DFT results

Calculations on Mg3Zn5S3O2SeTe2 (Pmm2) with MACE-MPA-0 (machine-learned potential) (remark: doubtful: the cell and its end members may not have kept one structure) yield a ΔH$_{mix}$ relative to Zn$_{8}$S$_{3}$O$_{2}$SeTe$_{2}$ (Pmm2) and Mg$_{8}$S$_{3}$O$_{2}$SeTe$_{2}$ (Pmm2) of -24.79 meV per atom.